{"formula": "CsAu2As", "sg": "Imma", "xc": "HSE06 with spin-orbit coupling", "calculated band gap Eg [eV]": 1.9}
{"formula": "LaMnSi2", "sg": "Cmcm, No. 63", "xc": "PBE", "calculated band gap Eg [eV]": 0.0}
{"formula": "Li7Rh2Ga", "sg": "Imma, No. 74", "xc": "HSE06", "calculated band gap Eg [eV]": 0.0}
{"formula": "La2NBr3", "sg": "Ibam, No. 72", "xc": "HSE06", "calculated band gap Eg [eV]": 4.1}
{"formula": "K2CuNbSe4", "sg": "Fddd", "xc": "r2SCANh", "calculated band gap Eg [eV]": 2.5}
{"formula": "Ni2Be2Si", "sg": "I4/mmm", "xc": "r2SCAN", "calculated band gap Eg [eV]": 0.0}
{"formula": "MoTcRuZn", "sg": "P4/nmm, No. 129", "xc": "r2SCAN", "calculated band gap Eg [eV]": 0.0}
{"formula": "Li4Cu2S3", "sg": "Fmmm, No. 69", "xc": "HSE06", "calculated band gap Eg [eV]": 2.6}
{"formula": "LiGe", "sg": "P2/m", "xc": "r2SCAN", "calculated band gap Eg [eV]": 0.0}
{"formula": "AgI", "sg": "Fm-3m, No. 225", "xc": "HSE06", "calculated band gap Eg [eV]": 1.8, "expt.": "AgI (phase not stated): band gap 2.8 eV (direct)"}
{"formula": "Li2ZnI4", "sg": "I-4, No. 82", "xc": "DD-r2SCANH with spin-orbit coupling", "calculated band gap Eg [eV]": 5.3}
{"formula": "Be9BO9N", "sg": "P3m1, No. 156", "xc": "r2SCAN", "calculated band gap Eg [eV]": 7.5}
{"formula": "TlSe-type TlInSe2", "xc": "DD-r2SCANH with spin-orbit coupling", "calculated band gap Eg [eV]": 1.2, "expt.": "band gap 1.2 eV (indirect)"}
{"formula": "α-SrCN2", "sg": "Pnma", "xc": "HSE06", "calculated band gap Eg [eV]": 4.9}
{"formula": "Lu4Hf2O7N2", "sg": "C2/m", "xc": "r2SCAN", "calculated band gap Eg [eV]": 3.5}
{"formula": "HfNF", "sg": "P4/nmm, No. 129", "xc": "HSE06", "calculated band gap Eg [eV]": 3.0}
{"formula": "Cs2MoO4", "sg": "Fd-3m", "xc": "HSE06", "calculated band gap Eg [eV]": 5.1}
{"formula": "Li3P7", "sg": "R3m, No. 160", "xc": "HSE06", "calculated band gap Eg [eV]": 2.6}
{"formula": "Ca2ThS3", "sg": "P63/mmc, No. 194", "case": "start: HSE06", "xc": "GW (G0W0 from HSE06)", "calculated band gap Eg [eV]": 0.4}
{"formula": "La2TeI2", "sg": "R-3m, No. 166", "xc": "r2SCAN+D3", "calculated band gap Eg [eV]": 0.0}
{"formula": "Li8SiO6", "sg": "P63cm", "xc": "HSE06", "calculated band gap Eg [eV]": 6.5}
{"formula": "In2WO6", "sg": "P42/mnm, No. 136", "xc": "HSE06", "calculated band gap Eg [eV]": 3.1}
{"formula": "La4Zr3O12", "sg": "R3, No. 146", "xc": "HSE06", "calculated band gap Eg [eV]": 5.2}
{"formula": "CsHfF5", "sg": "Amm2", "xc": "PBE0", "calculated band gap Eg [eV]": 9.5}